Computed values

product adduct in the gas-phase ligand-exchange reaction of MoOF4 with Zn(C2H5)2 to give MoO(C2H5)F3 and Zn(C2H5)F, singlet spin state by r²SCAN-D4//ωB97X-D3(BJ) (remark: not checked against measurements) → ΔH(298 K) relative to separated reactants -97.3 kJ/mol
the reactant complex of the gas-phase protolysis Ru(OH)2Cl2 + H2O → Ru(OH)3Cl + HCl, singlet by r²SCAN-D4//ωB97X-D3(BJ) (remark: not checked against measurements) → ΔH(298 K) relative to separated reactants -95.0 kJ/mol